First-principles data

We ran r2SCAN on PBEsol geometries on randomly placed interstitial H atoms in RuAl (Pm-3m) (11.8 per 100 lattice sites) and found that its electronic density of states at the Fermi energy, N(EF) is 0.64 states/(eV atom).
We ran LDA on PBEsol geometries on antisite disorder in NbSi2 (No. 180) (degree of long-range order η = 0.50, 1 for perfect order, 0 for a random alloy) (remark: the lattice partly rebuilt itself on relaxing; not fully relaxed) and found that its electronic density of states at the Fermi energy, N(EF) is 0.41 states/(eV atom) and its ΔE per atom with respect to the ideal crystal is 0.378 eV per atom.
We ran DFT (r2SCAN) on a free-standing 0.66 nm thick (100) film of Nb (No. 229) (4 ML thick) (remark: magnetic here, unlike the bulk, perhaps spuriously; functionals differ widely on its moments) and found that its electronic density of states at the Fermi energy, N(EF) is 1.14 states/(eV atom).
We ran PBEsol on rescaled r2SCAN geometries on a free-standing 0.43 nm thick (100) film of Mo3Si (No. 223) (3 atomic layers thick, with two Mo/Si-terminated surfaces) and found that its electronic density of states at the Fermi energy, N(EF) is 1.08 states/(eV atom).
We ran DFT (PBEsol) on randomly placed Si atoms on Ni sites in NiSi2 (No. 225) (5.8 defects per 100 lattice sites, i.e. 17% of the Ni sublattice) (remark: a cell changed shape, which a film might not allow) and found that its electronic density of states at the Fermi energy, N(EF) is 0.31 states/(eV atom).
When a free-standing 0.45 nm thick (112) film of TaAs (No. 109) (4 atomic planes, top and bottom surfaces differ, upper one terminated by Ta) is calculated with RPBE on rescaled r2SCAN geometries, the N(EF) (with broadening, EF within the gap) is 0.0537 states/(eV atom).
We ran DFT (r2SCAN) on a free-standing 1.65 nm diameter [110] nanowire of MoSi2 (I4/mmm) (72 atoms per repeat, as Mo24Si48) and found that its electronic density of states at the Fermi energy, N(EF) is 0.362 states/(eV atom).
We ran LDA on PBEsol geometries on antisite disorder in Al3Ir (No. 194) (degree of long-range order η = 0.75, 1 for perfect order, 0 for a random alloy) (remark: the perfect host distorts too; the lattice partly rebuilt itself on relaxing) and found that its electronic density of states at the Fermi energy, N(EF) is 0.25 states/(eV atom) and its ΔE per atom with respect to the ideal crystal is 0.125 eV per atom.
When a free-standing 0.73 nm thick (110) film of Au (No. 225) (5 ML thick) is calculated with PBEsol + non-self-consistent spin-orbit coupling on rescaled r2SCAN geometries, the electronic density of states at the Fermi energy, N(EF) is 0.318 states/(eV atom).
We ran RPBE on rescaled r2SCAN geometries on a free-standing 1.89 nm thick (111) film of Al3Sc (No. 221) (slab of 8 atomic layers, ordered N adlayer (3.5 atoms/nm²) on the top surface) and found that its DOS at EF per conductor atom is 0.345 states/(eV atom).
When randomly placed interstitial N atoms in Ir (No. 225) (concentration of 12.0 per 100 host sites) is calculated with DFT (PBEsol), the electronic density of states at the Fermi energy, N(EF) is 0.91 states/(eV atom).
When a free-standing 1.08 nm thick (111) film of RhSi (P213) (16 atomic layers, unlike faces with the top one Rh-terminated and cut 0.81 Å above the next Si layer) is calculated with PBEsol + non-self-consistent spin-orbit coupling on rescaled r2SCAN geometries, the electronic density of states at the Fermi energy, N(EF) is 0.537 states/(eV atom).
We ran DFT (PBEsol) on randomly placed S atoms on C sites in TaC (No. 225) (12.0 defects per 100 lattice sites, i.e. 24% of the C sublattice) and found that its electronic density of states at the Fermi energy, N(EF) is 0.36 states/(eV atom).
When a free-standing 1.29 nm diameter [110] nanowire of NbAs (No. 109) (36 atoms/cell, cell formula Nb18As18) is calculated with PBEsol + non-self-consistent spin-orbit coupling on rescaled r2SCAN geometries (remark: partly reconstructed from the ideal cut), the electronic density of states at the Fermi energy, N(EF) is 0.502 states/(eV atom).
We ran RPBE on rescaled r2SCAN geometries on a free-standing 0.62 nm thick (100) film of Ag (No. 225) (3 ML thick) and found that its electronic density of states at the Fermi energy, N(EF) is 0.330 states/(eV atom).
When a free-standing 0.99 nm thick (110) film of CuAl2 (No. 140) (9 atomic layers, Al termination on both faces, as-cut d12 = 1.35 Å to the subsurface Al layer, ordered H overlayer on the top face, coverage 4.9 atoms nm⁻²) is calculated with RPBE on rescaled r2SCAN geometries, the DOS at EF per conductor atom is 0.393 states/(eV atom).